crystal, case, method, remark, principal ¹¹B hyperfine value (smallest in size) [MHz], principal ¹¹B hyperfine value (middle in size) [MHz], principal ¹¹B hyperfine value (largest in size) [MHz], core-polarization part of the isotropic ¹¹B hyperfine coupling [MHz]
zinc-blende BN, "vacancy–magnesium defect pair (Va_N–Mg_B), charge +1, spin 1/2, about C3v symmetry, nucleus: B with 4 N at 1.54 to 1.61 Å, 2.37 Å from the atom with the most spin, mean of 6 alike", HSE06, in a test radical the isotropic part was over 25% off the all-electron value, 4.24, 4.43, 7.34, -0.66